Simulation summary

| Crystal | System | Theory | Remark | Stable charge with the Fermi level at the VBM of amorphous La2O3 [e] | Stable charge with the Fermi level at the CBM of amorphous La2O3 [e] |
|---|---|---|---|---|---|
| V_O–H complex near the a-La2O3/a-SiO2 interface | z = 6.1 Å into amorphous La2O3, with z = 0 at interface 1 | TASK | one site in one model; shallow levels aren't counted; the passivant doesn't stay bonded at the defect; includes a wider rearrangement of the stack; its depth differs with its charge | 3 | 1 |